Formula	Space group	Method	Remark	Enthalpy of mixing ΔH$_{mix}$ from the Pm$\bar{3}$n end members Cr$_3$Ir and Cr$_3$Rh [meV atom⁻¹]
Cr12Ir3Rh	Fm-3	vdW-DF3-opt2	doubtful: it includes the strain energy of another functional's geometry	-0.548